Calculated properties

| formula | space group | system | functional | remark | result |
|---|---|---|---|---|---|
| amorphous Ga2O3 | - | Ga atom (bonded to 5 O; 2.76 Å from the defect) at interstitial H (charge -1; as a hydroxyl; nearest metals Ga at 2.4 Å, Ga at 2.5 Å, Ga at 2.8 Å, Ga at 3.0 Å and Ga at 3.0 Å) | LAK on r2SCAN geometries | such values missed their lab check; a learned potential made the glass; metals trap two of the electrons; includes a lasting rearrangement of the glass | C_Q (e²qQ/h) of ⁷¹Ga -6.9 MHz |
| interstitial H in amorphous In2O3 (in cells of 150 atoms) | - | 150-atom sample no. 2 | DD-PBE0 + transition-state theory with r2SCAN prefactors | a learned potential made the glass; the activation energy is too high, to judge by measurements on In-Ga-Zn oxides | base-10 logarithm of the defect diffusivity in cm²/s at 100 °C in the +1 charge state -20.6; base-10 logarithm of the defect diffusivity in cm²/s at 200 °C in the +1 charge state -16.6; base-10 logarithm of the defect diffusivity in cm²/s at 300 °C in the +1 charge state -13.9; base-10 logarithm of the defect diffusivity in cm²/s at 400 °C in the +1 charge state -12.1 |
| (100) facet of LiF | - | ligand transfer F* + TiBr4 → Br* + TiFBr3, which hands Br to a top Li atom (originally bonded to 5 F), 1.18 nm² cell | rev-vdW-DF2//r2SCAN+rVV10 | r2SCAN+rVV10 missed its lab check on barriers; a lower path may exist; the products lie above the transition state; the saddle covers only part of the step | forward activation energy, relative to the initial state (IS) 0.17 eV; TS energy relative to separated reactants -0.17 eV; overall barrier height with desorption, max(Ej − Ei) for state j after state i 0.57 eV |
| HCOOH* → CHOH* + O* on Ru(10-15) precovered with 0.6 cymene nm⁻² | - | 1.69 nm² cell, cymene: p-cymene | optB88-vdW//rev-vdW-DF2 | the same calculation in rev-vdW-DF2 missed its lab check on clean surfaces' barriers; the barrier may be far too high, as the path may not begin at the reactant's lowest pose; the search may have missed a lower arrangement of the layer; any barrier to entering the layer is left out | ETS − E(gas-phase reactant) -0.50 eV |
| initially clean Mo(110) surface with F at a coverage of 1.2 × 10¹⁴ cm⁻² | - | recoil ejection of Mo from the surface, kick along the outward normal to the Mo atom, which has 10 Mo-Mo and 1 Mo-F bonds to the surface and lies 1.48 Å below the highest atom, 0.84 nm² cell at 0 K | PBEsol on r2SCAN geometries | the same calculation in r2SCAN missed its lab check on differences between elements' cohesive energies | unrelaxed removal energy of neutral Mo (all atoms fixed) 8.63 eV |
| anatase TiO2(001) ALD starting surface with 4.7 terminal hydroxyls (OH) per nm² | - | reaction O-H* + Ti(OEt)4 → O-Ti(OEt)3* + EtOH (first ligand exchange), 1.28 nm² cell | r2SCAN+rVV10 | this method missed its lab check on barriers; no saddle was found; other bonds change too; the barrier from the intact adsorbed state is unknown; the path ends above the lowest product, and the step's own rise may be far lower; the path is probably at a poor site | overall kinetic barrier for reaction and desorption (largest cumulative climb between any state and a later one) 0.69 eV |
| aqueous cleavage of the Si-O bond of Si(OH)3-OB(OH)2 (a cluster model of borosilicate glass) by HO2⁻ (keeping its O-O bond) | - | 3 further explicit waters, etchant at 1 mol/L, associative path | ωB97M-V/C-PCM//B3LYP-D4 | this method missed its lab check | ΔG‡(25 °C, largest rise from reactants or any earlier minimum) 47.5 kJ mol⁻¹; log10 of the Eyring rate constant per bond (s⁻¹) at 25 °C and 1 M etchant 4.5 |
| Ge–O bond rupture upon HF2⁻ attack on the Ge-silicate model compound GeF3-OSi(OH)3 in aqueous media | - | 3 further explicit waters, etchant at 1 mol/L, associative path | ωB97M-V/SMD//B3LYP-D4 | this method missed its lab check | ΔG‡(25 °C, largest rise from reactants or any earlier minimum) 36.9 kJ mol⁻¹; log10 of the Eyring rate constant per bond (s⁻¹) at 25 °C and 1 M etchant 6.3 |
| gaseous HfF4(CO) | - | name: carbonyltetrafluorohafnium | binary-encounter-Bethe (BEB) theory on G0W0 levels//ωB97X-D3(BJ) | not checked against measurements | electron-impact total ionization cross section (TICS) at 15 eV 0.0197 Å²; electron-impact total ionization cross section (TICS) at 20 eV 1.62 Å²; electron-impact total ionization cross section (TICS) at 30 eV 4.97 Å²; electron-impact total ionization cross section (TICS) at 50 eV 8.56 Å²; electron-impact total ionization cross section (TICS) at 70 eV 10.1 Å²; electron-impact total ionization cross section (TICS) at 100 eV 10.9 Å² |
| an extra Bi atom in amorphous Hf41Si11N48 | - | relaxed from the largest voids, mean over sites | DFT-r2SCAN | this method missed its lab check; a learned potential made the glass; single hops understate the barrier to diffusion | activation energy of the lowest-barrier elementary jump 1.37 eV; E_sol(TS) of the lowest-barrier hop, ref. bulk Bi 3.35 eV |
| reaction Ir(C2H4)2(Cp)* → Ir(C2H4)(Cp)* + C2H4* on Ir(100) | - | - | harmonic transition-state theory on RPBE//rev-vdW-DF2 | an adsorbate's ring lies on the surface, and has nearly left its metal | log10(k_rev/s⁻¹) at 300 °C, per site at unit coverages -20.9 |
| a Ga vacancy with added 3 H near the interface of Al2O3 on GaN(0001) | - | 0.8 Å into the GaN from interface 1, the Ga face, (0001), of GaN against Al2O3 | DFT-r2SCAN | one site in one model; the defect moves or rebonds away from this site; includes a wider rearrangement of the stack; an unsure charge correction; not checked against measurements | binding energy of 3 H relative to free atoms (positive = bound), in charge state +4 before and after 10.84 eV |
| GaN | - | (Zn(Ga)–Va(N)) defect complex, charge +1, spin 1/2, about Cs symmetry, nucleus: Ga with 3 N at 1.90 Å, with the most spin, mean of 2 alike | DFT-HSE06 | this charge is never the stable one; the isotropic part lacks core polarization | ⁶⁹Ga A-tensor eigenvalue of least magnitude 110 MHz; gallium-69 hyperfine parameter along the principal axis of second-strongest coupling 110 MHz; largest-magnitude principal value of the ⁶⁹Ga hyperfine tensor 212 MHz |
| Cu/Pt(111) (single Cu adatom, 0.25 ML C) | - | - | r2SCAN+rVV10 | the program warned about an electronic state; the added element's arrangement is assumed | adatom–C bond length (shortest) at the lowest-barrier diffusion transition state 2.02 Å; zTS − z_top(clean) for the lowest-barrier hop 1.02 Å; Bader partial charge at the lowest-barrier hop's transition state 0.55 e; unsigned Hirshfeld spin moment of the adatom in the transition state for the easiest hop 0.00 μB |
| hafnon (HfSiO4) | - | point defect Gd(Hf), with the pure elements as reservoirs | rev-vdW-DF2 with HSE06 band edges | the guest's 4f shell is frozen; not checked against measurements | ΔHf (EF = E_VBM + Eg/2) 0.81 eV; defect charge state q (EF at midgap) -1 e |
| ZrN | Fm-3m | Ge migration by the vacancy mechanism, on N's site, paired with a vacancy of N | RPBE on r2SCAN geometries | not checked against measurements | impurity–vacancy binding energy (positive if attractive) 0.13 eV |